{"formula": "monoclinic KCl2(010) slab", "sg": "C2/m, monoclinic", "case": "8.6 Å film", "xc": "HSE06", "conduction band minimum below the vacuum level [eV]": 3.23}
{"formula": "tetragonal VNbO5(100) slab", "sg": "P4/nmm, tetragonal", "case": "13.5 Å film", "xc": "HSE06", "conduction band minimum below the vacuum level [eV]": 5.24}
{"formula": "orthorhombic ordered Mg0.5Zn0.5Te(010) slab", "sg": "Pna21, orthorhombic", "case": "4.4 Å film", "xc": "r²SCAN+D3(BJ)-ATM", "conduction band minimum below the vacuum level [eV]": 2.69}
{"formula": "monoclinic ordered NaCl0.8Br0.2(010) slab", "sg": "C2/m, monoclinic", "case": "8.0 Å film", "xc": "r²SCAN+D3(BJ)", "conduction band minimum below the vacuum level [eV]": 1.58}
{"formula": "InBP2", "sg": "P3m1", "case": "(11-20) surface, 7.2 Å film", "xc": "r²SCAN", "conduction band minimum below the vacuum level [eV]": 4.09}
{"formula": "trigonal FeRbO6I(11-20) slab", "sg": "P312, trigonal", "case": "7.5 Å film", "xc": "vdW-DF-cx", "conduction band minimum below the vacuum level [eV]": 6.02}
{"formula": "tetragonal AuKTe2(100) slab", "sg": "P4/mbm, tetragonal", "case": "8.0 Å film", "xc": "PBEsol", "conduction band minimum below the vacuum level [eV]": 4.25}
{"formula": "trigonal P", "sg": "P-3m1, trigonal", "case": "nanosheet, 2 layers", "xc": "LDA", "conduction band minimum below the vacuum level [eV]": 4.88}